Calculated properties

crystal	symmetry	case	theory	remark	result
bixbyite In2O3	Ia-3	vanadium (V, which isn't a vacancy) on In's site, on the In site with 6 O neighbours at a mean 2.19 Å, net spin 0 μB at charge +2 and 1 μB at charge +1	DD-r2SCAN + one-dimensional multiphonon theory with HSE06 coupling	the host also self-traps holes; the repulsion is overstated; such values missed their lab check badly, and real capture can be far faster	hole capture cross section by direct multiphonon emission at 300 K for the defect in charge state +1 2.2e-23 cm²
single CO molecule on a suspended graphene membrane with a nanopore left by one missing six-membered ring and 6 oxygen atoms replacing the rim carbons	-	-	RPBE-D3(0) on r2SCAN+rVV10 geometries	r2SCAN+rVV10 missed its lab check on the few such cases measured	physical adsorption energy (negative = energetically favorable) -0.141 eV
CH2CH(ads) → C2H2(ads) + H(ads) on Si-terminated IrSi(011) (axes b < a < c)	-	-	optB88-vdW//rev-vdW-DF2	not checked against measurements	ΔE_rxn (species adsorbed separately) 0.23 eV
capture of a free electron by vapor-phase ZrCl4(OH2) with dissociation to ZrCl4⁻ + H2O	-	-	r2SCAN-D4//ωB97X-D3(BJ)	not checked against measurements	reaction threshold energy from thermochemistry at 0 K -0.91 eV
diamond cubic silicon	Fd-3m	N_Si-O_i, charge 0, spin 1/2, about C1 symmetry, nucleus: Si with 4 Si at 2.35 to 2.36 Å, 5.84 Å from the atom with the most spin	r2SCAN on HSE06 geometries	-	integrated spin magnetization in the atom's Voronoi volume 0.019 electrons
gas-phase dissociative ionization e⁻ + InMe2(Me-amd) → InMe2 + Me-amd⁺ (rearranged) + 2 e⁻	-	Me-amd: N,N'-dimethylacetamidinato	B2GP-PLYP-D3(BJ)//ωB97X-D3(BJ)	not checked against measurements	reaction threshold energy from thermochemistry at 0 K 11.87 eV
perovskite CaTiO3 with 2 N substituting for O and 1 O vacancy per 8 formula units	-	most favorable arrangement found, P1 symmetry, no external stress	r2SCAN+rVV10	not checked against measurements	mean Ca–X distance (X = bonded atom) 2.478 Å; minimum Ca bond distance d_min 2.268 Å; CN_eff(Ca) 7.4; maximum displacement d_max of Ca from its ideal site 0.28 Å; mean Ti–X distance (X = bonded atom) 1.942 Å; minimum Ti bond distance d_min 1.779 Å
zinc telluride	F-43m	Al_i defect, best-case growth conditions for incorporation, μ_Al = 0 eV with the elemental standard state as zero	r2SCAN+rVV10 with HSE06 band edges	a lower state may be missing; not checked against measurements	formation energy (charge -1, Fermi level at VBM) 5.74 eV